Computed values

When Ca2BiRhO6 [P21/c] is calculated with DFT-HSE06, the theoretical minimum direct band gap is 1.47 eV, the theoretical SOC-corrected band gap is 1.46 eV and the theoretical lowest direct bandgap including spin-orbit interaction is 1.46 eV.
When SrRhPtGe₂ [#129] is calculated with DFT-r2SCAN, the plasma frequency is 4.10 eV, the √⟨v_F²⟩ is 5.57 ×10⁵ m/s, the λ × ρ_0 is 17.3 ×10⁻¹⁶ Ω m², the plasma frequency along the direction where it is lowest is 2.92 eV, the ħω_p (max) is 4.57 eV and the ρλ along the most favorable axis is 13.5 ×10⁻¹⁶ Ω m².
When Sr₂CaMg₅ [#139] is calculated with DFT-r2SCAN, the D(E_F) is 0.78 per eV per atom.
When LaMg₂PtAu [#107] is calculated with DFT-r2SCAN, the V/N is 22.0 Å³/atom.